{"formula": "Ba2CrF6", "sg": "P-1", "xc": "DFT-PBEsol", "density [g/cm³]": 5.32}